We ran HSE06+D3(BJ)//r²SCAN+rVV10 on Au 4-mer on clean Ge(100) reconstructed p(2×2) with buckled dimers (no reaction with the surface) (remark: the same calculation in r2SCAN+rVV10 missed its lab check; rests on an intact structure that is metastable against reacting with the surface; the flat form isn't level) and found that its energy of the heaped or upright form less the flat-lying form is 0.59 eV. We ran r2SCAN on Al diffusion via vacancies in RuTi intermetallic (#221) (Ru-site substitutional–vacancy pair, vacancy also on the Ru site) (remark: a structure wasn't relaxed in its final electronic state) and found that its Q_B(Al, TS) from Bader charge analysis is -0.10 e, its transition-state aluminum magnetic moment is 0.0 μ_B, its saddle-point relaxation volume is 4.0 Å^3, its shortest Al-Ti interatomic distance at the saddle point is 2.68 Å and its shortest Al-Ru interatomic distance at the saddle point is 2.97 Å. When an O atom (bonded to 3 In and 1 Zn; 3.39 Å from the defect) at an O vacancy (charge 0; the missing O was bonded to 3 In and 1 Zn; nearest metals In at 1.7 Å, In at 1.8 Å, In at 2.7 Å, Zn at 2.7 Å and In at 3.6 Å) in amorphous oxide with a metal composition of In:Ga:Zn = 5:1:3 is calculated with r2SCAN (remark: not checked against measurements; a learned potential made the glass; with the core hole its sign may differ), the O 1s binding energy shift in the initial-state approximation, relative to the O mean in the pristine film is 0.28 eV and the initial-state chemical shift of the O 1s XPS binding energy from the same atom's defect-free value is 0.03 eV. When MoCl₄* + SiH₃* → MoCl₃* + SiH₃Cl* on Mo₃Si(110) (Si termination) is calculated with harmonic transition-state theory on optB88-vdW//rev-vdW-DF2 (remark: the same calculation in rev-vdW-DF2 missed its lab check on barriers), the log10 of the forward rate constant in s⁻¹ at 200 °C, per site at unit coverages is 5.1, the log10 of the forward rate constant in s⁻¹ at 300 °C, per site at unit coverages is 6.4, the log10 of the forward rate constant in s⁻¹ at 400 °C, per site at unit coverages is 7.4 and the base-10 logarithm of the per-site reverse rate constant in s⁻¹ at 300 °C and unit coverages is 1.7. When a free-standing (011) film of 8 cation layers cut from non-polar orthorhombic (Pbcn) ZrO2 (indexed on a 5.0 × 5.6 × 5.2 Å cell, with 3 H2O taken up on each face per 38 Å² cell) is calculated with r²SCAN+rVV10 (remark: not checked against measurements; the Pbcn crystal isn't quite a minimum; sensitive to the arrangement of H), the relative change in interlayer spacing from the bulk value for cation layers 1 and 2 (layer 1 at the face with the higher vacuum level) is -1.7 %, the relative change in interlayer spacing from the bulk value for cation layers 2 and 3 (layer 1 at the face with the higher vacuum level) is 1.3 %, the relative change in interlayer spacing from the bulk value for cation layers 3 and 4 (layer 1 at the face with the higher vacuum level) is 0.9 %, the relative change in interlayer spacing from the bulk value for cation layers 4 and 5 (layer 1 at the face with the higher vacuum level) is 0.2 %, the relative change in interlayer spacing from the bulk value for cation layers 5 and 6 (layer 1 at the face with the higher vacuum level) is 0.5 % and the relative change in interlayer spacing from the bulk value for cation layers 6 and 7 (layer 1 at the face with the higher vacuum level) is 2.0 %. We ran PBEsol + defect scattering theory on P at an interstitial site (Pᵢ) in TiSi₂ (titanium silicide) (#63) (remark: not checked against measurements; a host atom left its site as it relaxed; another form has nearly the same energy) and found that its direction-averaged residual resistivity per atomic percent in the dilute limit is 66.5 μΩ cm per at.%. When the P21/c monoclinic phase of HfO₂ with Ba dopants at 3.12% of cation sites and charge-neutralizing O vacancies at 1.56% of sites (film constrained in plane to the (001) net of the polar phase, biaxially strained by +2%, own lowest-energy orientation, alloy modeled by one Hf₃₁BaO₆₃ SQS) is calculated with HSE06 on r²SCAN+rVV10 geometries (remark: not checked against measurements), the E_HOMO − E_HOMO(polar Pca2_1 film), anion-aligned is 0.02 eV and the CBO with respect to the polar Pca21 film, aligned at the anions is 0.29 eV. We ran HSE06 on r²SCAN geometries on an K atom inserted into amorphous In₂O₃ (total charge +1, E_F halfway between the band edges, sample mean over cells with the metal at each cell's lowest-energy site) (remark: not checked against measurements; a learned potential made the glass) and found that its solution energy relative to a free K atom is -2.39 eV. When a Si-site vacancy (V_Si) in zinc-blende SiGe (#216) (ordered compound, not a random alloy, M_tot(q = +1) = 1 μB, M_tot(q = 0) = 0 μB) is calculated with HISS (remark: the spin is unsure; a lower electronic state was found; such values missed their lab check), the vertical optical emission energy, conduction band to defect, charge +1 before capture is 0.55 eV, the Franck-Condon photoionization energy for electron release from charge 0 is 1.32 eV and the vertical valence-band-to-defect transition energy, initial charge +1 is 0.80 eV. We ran PW6B95-D3(BJ)//ωB97X-D3(BJ) on the product complex of the gas-phase reaction Si(CH3)3(NHSi(CH3)3) + HOSiH2OSiH2OH → Si(CH3)3(OSiH2OSiH2OH) + Si(CH3)3(NH2) (singlet; second reactant: a molecular model of a pair of neighbouring silanols; surface modeled: silica) (remark: not checked against measurements) and found that its enthalpy minus the summed enthalpies of the isolated reactants, all at 298 K is -101.6 kJ/mol. We ran PBEsol on rescaled r²SCAN geometries on the interstitial C-C pair in Mo (#229) (108-site cell, d(C–C) = 3.67 Å, 1 host neighbor in common, CN(C–Mo) = 6 for each) (remark: not checked against measurements; the interaction reaches far, so further shells and periodic images may matter) and found that its E_bind (> 0 attractive, < 0 repulsive) is 0.295 eV. When Ge-doped polar orthorhombic (Pca2_1) ZrO₂ with Ge on 3.12% of the cation sites and uncompensated vacancies on 1.56% of the O sites (0 GPa, one Zr₃₁GeO₆₃ quasirandom supercell, spatially uniform +P to −P switching, tetragonal pathway) is calculated with r²SCAN+rVV10 (remark: not checked against measurements), the polarization reversal barrier is 33.6 meV per formula unit, the ΔE(reversed − initial), same dopant site occupancy is 26.2 meV per formula unit and the P_s = ΔP/2 along the c axis is 47.3 μC/cm2. When substitutional Ta at the Co site 0.2 Å below the Al/Co-terminated CoAl(110) surface is calculated with r²SCAN+rVV10 on rescaled rev-vdW-DF2 geometries (remark: the same calculation in rev-vdW-DF2 missed its lab check on pure metals; the slab may have a lower magnetic state; reference state: run without spin, though it may be magnetic), the ΔE_seg (this site minus the equivalent site at 4.1 Å depth) is -1.68 eV. When Ce on Al's site in α-Al2O3 (R-3c) (charge +1, no free-carrier scattering, averaged over directions) is calculated with PBEsol (partly with r²SCAN force constants) + T-matrix and Boltzmann transport (remark: the same calculation in r2SCAN missed its lab check on dopants that give free carriers; the defect's scattering is probably a little low; may not be converged in the phonon mesh), the phononic thermal conductivity at room temperature with 1 × 10¹⁷ defects per cubic centimeter is 36.4 W m⁻¹ K⁻¹, the κ_ph (T = 300 K, n_def = 1 × 10¹⁸ cm⁻³) is 36.0 W m⁻¹ K⁻¹, the k_L (300 K, defect conc. 1e19 cm⁻³) is 33.6 W m⁻¹ K⁻¹, the lattice contribution to the thermal conductivity at room temperature with 1 × 10²⁰ defects per cm³ is 24.1 W m⁻¹ K⁻¹ and the phonon thermal conductivity at room temperature and a defect density of 1 × 10²¹ cm⁻³ is 10.1 W m⁻¹ K⁻¹. When an O atom (bonded to 2 In and 1 Zn at 1.95 to 2.10 Å) in amorphous oxide with a metal composition of In:Ga:Zn = 1:1:4 (quenched, defect-free, sample ID 2) is calculated with HSE06 on r²SCAN geometries (remark: such values missed their lab check; a learned potential made the glass), the ¹⁷O quadrupolar coupling constant C_Q is 4.30 MHz. When AlMe3 adsorbed on GaAs(110), with one OH on each top Ga and one H on each top As (coverage 0.74 per nm², reacted: split into AlC2H7O (with OH from the surface, unbound) and CH3 (on Ga), 1 Al-C bond opened) is calculated with RPBE-D3//r²SCAN+rVV10 (remark: not checked against measurements; counts from the monomer, though the vapour can be largely dimers; the surface is metastable, as it has a lower form; other products may be lower), the energy change on reactive adsorption of the gas-phase molecule (negative if exothermic) is -1.87 eV. When the surface reaction AlBrCl₂* → AlCl₂* + Br* on the Al-terminated γ-TiAl(110) surface is calculated with rev-vdW-DF2 (remark: this method missed its lab check), the E_a from the adsorbed reactant is 0.13 eV and the E_TS − E(gas-phase reactant) is -1.91 eV. We ran transition-state theory on r²SCAN-D4//PBE0-D3(BJ) on the gas-phase reaction VMe4 + NH3 → VMe3(NH2) + CH4 (remark: not checked against measurements; the barrier from the reactants' complex may be much higher) and found that its log10(k′/s⁻¹), with k′ the pseudo-first-order rate constant at 100 Pa co-reactant and 200 °C is -4.3, its log10(k′/s⁻¹), with k′ the pseudo-first-order rate constant at 100 Pa co-reactant and 300 °C is -3.1 and its log10(k′/s⁻¹), with k′ the pseudo-first-order rate constant at 100 Pa co-reactant and 400 °C is -2.3. When the first intermediate in the aqueous cleavage of the Sn-O bond of Sn(OH)3-OSi(OH)3 (a cluster model of a silicate of Sn) by HF2⁻ (3 further explicit waters, etchant at 1 mol/L, a path on which the metal first binds the new group; at this point: with the bond whole and a new group other than water on the metal) is calculated with B3LYP-D4/C-PCM, the distance between the central Sn and the leaving O is 2.020 Å, the Sn–F distance to the incoming group is 2.010 Å and the bond angle between the newly attached and departing groups is 93 deg. When the 90-degree Shockley partial in C (#227) (Burgers vector 1/6⟨112⟩, line along ⟨110⟩, glide plane (111), core structure: glide set, with the single-period reconstruction, dipole array with cores 12 Å apart) is calculated with dielectric-dependent r²SCAN hybrid on r²SCAN geometries (remark: not checked against measurements), the E_core + E_el + E_SF per unit length of dislocation is 2.301 eV/Å. We ran r²SCAN-D4//ωB97X-D3(BJ) on gaseous AlCl(NMe2) (name: chloro(dimethylamido)aluminium) (remark: not checked against measurements) and found that its first vertical ionization energy is 8.19 eV, its adiabatic ionization energy (AIE) is 7.24 eV, its VEA is 1.08 eV, its EA (adiabatic) is 1.56 eV and its E(neutral) − E(anion) at the anion's equilibrium geometry is 1.97 eV. We ran r2SCAN on interstitial N at the coincidence interface of Pnma NiSi(010) with Ta-terminated WC-type TaN(0001) (one solute atom per 1.42 nm², matched at 5:19 surface cells, rotated by 7.4°, TaN strained by 3.5% and -3%) (remark: not checked against measurements; an idealized interface, with no sites tried inside the TaN) and found that its segregation energy for the energetically preferred site, interstitial solute in bulk NiSi as reference (negative = stable segregation) is -2.75 eV. When the gas-phase dissociation PtMe3(OH) → PtMe3 + OH is calculated with ωB97M-V//ωB97X-D3(BJ) (remark: not checked against measurements), the bond dissociation energy D_0 is 3.06 eV. When a Zn atom (neighbours O at 2.04, 2.05, 2.17, 2.27 and 2.39 Å; H at 1.82 Å; nearest metal In at 3.10 Å; 1.82 Å from the defect) at interstitial H (charge -1; as H on metal; nearest metals Zn at 1.8 Å, In at 1.9 Å, Zn at 2.9 Å, Ga at 3.0 Å and Zn at 3.2 Å) in amorphous oxide with a metal composition of In:Ga:Zn = 1:1:2 is calculated with HSE06 ΔSCF on r²SCAN geometries (remark: not checked against measurements; a learned potential made the glass; usually not the lowest form at this charge; without the cell's charged background, about 0.2 eV higher per unit of positive charge), the ΔBE(Zn 2p) relative to the Zn mean in the defect-free film is -0.18 eV.